compound & space group & case & functional & remark & result & lab value \\
\hline
cristobalite-like boron phosphate & - & Sn substituting for P (Sn$_{\mathrm{P}}$), 1 of 5 replaced & PBE & - & computed widest gap near the Fermi level 4.282 eV; computed gap between filled and empty levels 0.020 eV & - \\
D03 triiron silicide & - & - & LDA & doubtful: the average over energy may be far from the value at the Fermi level itself, and can even change the other way & spin polarisation near the Fermi level 25.68 % & - \\
HfZr$_{3}$N$_{4}$ & P-1 & C substituting for N (C$_{\mathrm{N}}$) (site 5 of 5), 1 of 16 replaced & r2SCAN & - & density of states within about 0.4 eV of the Fermi level 0.301 states/eV per atom & - \\
α-cristobalite silica & P4$_{3}$2$_{1}$2 & - & HSE06@PBE & - & computed band gap 7.43 eV & SiO2 (quartz, P3121): band gap 9.0 eV (approximate) \\
MgCdZn2O4 & P3m1 & - & MACE-MPA-0 (machine-learned potential) & without LO-TO splitting & highest zone-center phonon 560 cm-1 & - \\
Mg3ICl5 & P31m & - & r²SCAN+D3(BJ) & - & electron effective mass 0.37 m_e & - \\
W3MoS2Se6 & P3m1 & Sb substituting for Se (site 6 of 6), 16.7% Sb & PBEsol & - & computed gap between filled and empty levels 0.000 eV & - \\
BiSbSe$_{2}$Te & R3m & - & LDA & doubtful: it includes the strain energy of another functional's geometry & formation energy -0.22 eV/atom & - \\
Al$_{4}$AsPSb$_{2}$ & Cm & - & PBE & - & electron effective mass 0.36 m_e & - \\
TaNb4N5 & P-6m2 & neutral Ta vacancy, 40-atom cell & rev-vdW-DF2 & - & density of states within about 0.4 eV of the Fermi level 0.226 states/eV per atom & - \\
rhombohedral cadmium metastannate & - & (11-20) surface, t$_{film}$ = 8.2 Å & PBE0 & - & computed band gap 3.38 eV & bulk CdSnO3 (ilmenite, R-3): band gap 3.07 eV \\
ScCoSi & Fmmm & - & PBE & - & volume 14.7 Å³/atom & - \\